Computed values

Crystal, Space group, Theory, Splitting of the top two valence bands [eV]
LiNa2SbCl6, R3, r²SCAN+rVV10, 1.24
Na3Sc2SbS6, C2/m, r²SCAN, 0.86
C6H12N2O5, C2/c, r²SCAN+rVV10, 0.00
C13H9Cu2IN4, P2_1/m, r²SCAN+rVV10, 0.00
baddeleyite-type NbON, P21/c, r²SCAN, 0.00
Na2Zn2TeO6, C2/m, r²SCAN, 0.27
Bi3SnNa2K3, Ibca, r²SCAN+rVV10, 0.00
PdCaCl6, P-31c, r²SCAN+rVV10, 0.00
K3SbO3, P213, r²SCAN, 0.00
NaGeCO7P, P2_1/m, r²SCAN, 0.00
SrMoON2, Pmc21, r²SCAN, 0.00
CdAg2F4, Cmmm, r²SCAN, 0.04
RhSr2H5, I4mm, r²SCAN, 2.06
VRbFrS3, C2/m, r²SCAN+rVV10, 1.23
Cd2Cs6O5, Cm, r²SCAN+rVV10, 0.00
Y2SiI2, P-3m1, r²SCAN+rVV10, 0.00
SnYNaCl6, P-31c, r²SCAN+rVV10, 0.50
Ga2InCsCl8, P-3, r²SCAN+rVV10, 1.32
TiPb4O6, Cc, r²SCAN, 0.15
AgBaSeI, R-3m, r²SCAN+rVV10, 0.00
MoBaTeO5F2, P2_1/c, r²SCAN, 0.16
aluminum tribromide, P2_1/c, r²SCAN+rVV10, 0.00
LuZn3N3, P63/mmc, r²SCAN, 0.00
C14H12Cl2N2O, P-1, r²SCAN+rVV10, 0.15